DFT results

clean W(110), (cyclopentadienyl)tris(dimethylamido)zirconium adsorbed on a full inhibitor layer of aniline (bound by aniline → C6H6N* + ½ H2; 2.7 per nm²), less one molecule per cell,, in-plane cell area 1.48 nm² / r2SCAN+rVV10 / closest C···W contact, C of the molecule to W of the surface: 2.15 Å / height of the precursor Zr atom above the topmost heavy atom of the undisturbed layer: 1.9 Å / Bader charge of the adsorbate: -1.17 e